DFT results

According to DFT-r2SCAN, DyMg2Cu9 (P63/mmc) has an imaginary part of the interband dielectric function at 3 eV of 8.1 and an imaginary part of the interband dielectric function at 5 eV of 5.8.
According to DFT-r2SCAN, cubic Cs₄KZn₃F₁₂ (Im3̄m) has an imaginary part of the interband dielectric function at 3 eV of 1.1 and an imaginary part of the interband dielectric function at 5 eV of 0.01.
According to DFT-r2SCAN, ScTiFe4 (F-43m) has an imaginary part of the interband dielectric function at 3 eV of 15 and an imaginary part of the interband dielectric function at 5 eV of 8.3.
At the DFT-r2SCAN level, MgPdAuZn (Pmmm) shows an imaginary part of the interband dielectric function at 0.5 eV of 63, an imaginary part of the interband dielectric function at 0.75 eV of 24, an imaginary part of the interband dielectric function at 1 eV of 12, an imaginary part of the interband dielectric function at 1.25 eV of 6.1, an imaginary part of the interband dielectric function at 1.5 eV of 4.0 and an imaginary part of the interband dielectric function at 2 eV of 9.1.